DFT results

nickel oxide (space group R-3m), +1.2% [0001] uniaxial strain
functional: PBEsol
remark: doubtful
directional harmonic mean hole mass ⟨1/m_h*⟩⁻¹: 0.909 m₀
observed: unstrained NiO (rocksalt, Fm-3m): hole mass 6 m_e

BaMn2As2 (space group I4/mmm)
functional: PBEsol
remark: not the ground state
mean atomic volume: 19.4 Å³/atom